First-principles data

r2SCAN meta-GGA gives LaSeS (No. 139) a Bader partial charge averaged over La sites of 1.89 e, a Bader partial charge averaged over Se sites of -0.60 e and a Bader partial charge averaged over S sites of -1.29 e. r2SCAN meta-GGA predicts that BaPd2F6 (No. 139) has a Bader partial charge averaged over Ba sites of 1.76 e, a Bader partial charge averaged over Pd sites of 1.26 e and a Bader partial charge averaged over F sites of -0.71 e. r²SCAN+rVV10 predicts that C12H16Cl6N2O3 (No. 13) has a Bader partial charge averaged over C sites of 0.11 e, a Bader partial charge averaged over H sites of 0.45 e, a Bader partial charge averaged over O sites of -1.24 e, a Bader partial charge averaged over N sites of -1.21 e and a Bader partial charge averaged over Cl sites of -0.40 e. r2SCAN meta-GGA predicts that PdAg2Au6 (No. 12) has a Bader partial charge averaged over Pd sites of 0.03 e, a Bader partial charge averaged over Ag sites of 0.26 e and a Bader partial charge averaged over Au sites of -0.09 e. r²SCAN+rVV10 gives K2Li2PuSe4 (No. 12) a Bader partial charge averaged over K sites of 0.81 e, a Bader partial charge averaged over Li sites of 0.87 e, a Bader partial charge averaged over Pu sites of 1.82 e and a Bader partial charge averaged over Se sites of -1.29 e. r²SCAN+rVV10 predicts that C10H6CuN6O8 (No. 2) has a Bader partial charge averaged over Cu sites of 1.21 e, a Bader partial charge averaged over C sites of 0.55 e, a Bader partial charge averaged over O sites of -0.84 e, a Bader partial charge averaged over N sites of -0.17 e and a Bader partial charge averaged over H sites of 0.16 e. r2SCAN meta-GGA predicts that Y5TaN6 (No. 12) has a Bader partial charge averaged over Y sites of 1.86 e, a Bader partial charge averaged over Ta sites of 2.34 e and a Bader partial charge averaged over N sites of -1.94 e. r2SCAN meta-GGA gives Hf2InP (No. 166) a Bader partial charge averaged over Hf sites of 1.46 e, a Bader partial charge averaged over In sites of -0.96 e and a Bader partial charge averaged over P sites of -1.97 e. r²SCAN+rVV10 gives PbErInCl6 (No. 163) a Bader partial charge averaged over Pb sites of 1.35 e, a Bader partial charge averaged over Er sites of 2.12 e, a Bader partial charge averaged over In sites of 0.85 e and a Bader partial charge averaged over Cl sites of -0.72 e. r²SCAN+rVV10 predicts that Ba2ScAg3Bi4 (No. 115) has a Bader partial charge averaged over Ba sites of 1.29 e, a Bader partial charge averaged over Sc sites of 1.41 e, a Bader partial charge averaged over Ag sites of -0.34 e and a Bader partial charge averaged over Bi sites of -0.74 e. r²SCAN+rVV10 gives In3SCl7 (No. 156) a Bader partial charge averaged over In sites of 1.66 e, a Bader partial charge averaged over S sites of -0.84 e and a Bader partial charge averaged over Cl sites of -0.59 e. r2SCAN meta-GGA predicts that LaCu2Ga2 (I4/mmm) has a Bader partial charge averaged over La sites of 1.55 e, a Bader partial charge averaged over Cu sites of -0.62 e and a Bader partial charge averaged over Ga sites of -0.16 e. r2SCAN meta-GGA gives sodium trichloride (No. 223) a Bader partial charge averaged over Na sites of 0.91 e and a Bader partial charge averaged over Cl sites of -0.30 e. r2SCAN meta-GGA predicts that Y2CoC4 (Ibam) has a Bader partial charge averaged over Y sites of 1.89 e, a Bader partial charge averaged over Co sites of 0.48 e and a Bader partial charge averaged over C sites of -1.06 e. r²SCAN+rVV10 gives Ca2InBi3 (No. 15) a Bader partial charge averaged over Ca sites of 1.34 e, a Bader partial charge averaged over In sites of 0.10 e and a Bader partial charge averaged over Bi sites of -0.93 e. r2SCAN meta-GGA gives Ti5Ga3O (No. 193) a Bader partial charge averaged over Ti sites of 1.23 e, a Bader partial charge averaged over Ga sites of -1.58 e and a Bader partial charge averaged over O sites of -1.43 e. r2SCAN meta-GGA gives LuNiP (P63/mmc) a Bader partial charge averaged over Lu sites of 1.75 e, a Bader partial charge averaged over Ni sites of -0.51 e and a Bader partial charge averaged over P sites of -1.24 e. r2SCAN meta-GGA predicts that TiIrPtZn (No. 119) has a Bader partial charge averaged over Ti sites of 1.62 e, a Bader partial charge averaged over Ir sites of -1.03 e, a Bader partial charge averaged over Pt sites of -1.04 e and a Bader partial charge averaged over Zn sites of 0.45 e. r²SCAN+rVV10 predicts that HgGaPaBr6 (No. 163) has a Bader partial charge averaged over Hg sites of 0.07 e, a Bader partial charge averaged over Ga sites of 0.72 e, a Bader partial charge averaged over Pa sites of 2.39 e and a Bader partial charge averaged over Br sites of -0.53 e. r²SCAN+rVV10 predicts that Ba2LaGaSe5 (Cmc21) has a Bader partial charge averaged over Ba sites of 1.46 e, a Bader partial charge averaged over La sites of 1.83 e, a Bader partial charge averaged over Ga sites of 1.00 e and a Bader partial charge averaged over Se sites of -1.15 e. r²SCAN+rVV10 gives C10H6O4N4 (No. 69) a Bader partial charge averaged over C sites of 0.61 e, a Bader partial charge averaged over H sites of 0.41 e, a Bader partial charge averaged over O sites of -1.24 e and a Bader partial charge averaged over N sites of -0.91 e. r2SCAN meta-GGA gives Sc2ZrNi9 (No. 194) a Bader partial charge averaged over Sc sites of 1.53 e, a Bader partial charge averaged over Zr sites of 1.68 e and a Bader partial charge averaged over Ni sites of -0.53 e. r2SCAN meta-GGA gives Mg3Rh4Sn (No. 166) a Bader partial charge averaged over Mg sites of 1.59 e, a Bader partial charge averaged over Rh sites of -1.34 e and a Bader partial charge averaged over Sn sites of 0.58 e. r2SCAN meta-GGA predicts that AcMg6In2 (P4/mmm) has a Bader partial charge averaged over Ac sites of 1.54 e, a Bader partial charge averaged over Mg sites of 0.51 e and a Bader partial charge averaged over In sites of -2.31 e. r2SCAN meta-GGA predicts that MnRhAs2 (No. 164) has a Bader partial charge averaged over Mn sites of 0.96 e, a Bader partial charge averaged over Rh sites of -0.19 e and a Bader partial charge averaged over As sites of -0.39 e. r²SCAN+U predicts that Sr2V3O8 (No. 12) has a Bader partial charge averaged over Sr sites of 1.65 e, a Bader partial charge averaged over V sites of 2.19 e and a Bader partial charge averaged over O sites of -1.23 e. r²SCAN+U gives Mg6ZnFeO8 (No. 65) a Bader partial charge averaged over Mg sites of 1.75 e, a Bader partial charge averaged over Zn sites of 1.30 e, a Bader partial charge averaged over Fe sites of 1.39 e and a Bader partial charge averaged over O sites of -1.65 e. r²SCAN+rVV10 predicts that BaSrAg2As2 (P-3m1) has a Bader partial charge averaged over Ba sites of 1.33 e, a Bader partial charge averaged over Sr sites of 1.44 e, a Bader partial charge averaged over Ag sites of -0.23 e and a Bader partial charge averaged over As sites of -1.15 e. r2SCAN meta-GGA predicts that Rh2GeSb (No. 11) has a Bader partial charge averaged over Rh sites of -0.46 e, a Bader partial charge averaged over Ge sites of 0.41 e and a Bader partial charge averaged over Sb sites of 0.51 e. r2SCAN meta-GGA gives NiRh2Zn4 (No. 139) a Bader partial charge averaged over Ni sites of -0.18 e, a Bader partial charge averaged over Rh sites of -0.63 e and a Bader partial charge averaged over Zn sites of 0.36 e. r2SCAN meta-GGA gives NiCu3Al2 (No. 65) a Bader partial charge averaged over Ni sites of -1.01 e, a Bader partial charge averaged over Cu sites of -0.72 e and a Bader partial charge averaged over Al sites of 1.59 e. r²SCAN+rVV10 gives Rb3GdI6 (C2) a Bader partial charge averaged over Rb sites of 0.83 e, a Bader partial charge averaged over Gd sites of 1.91 e and a Bader partial charge averaged over I sites of -0.73 e.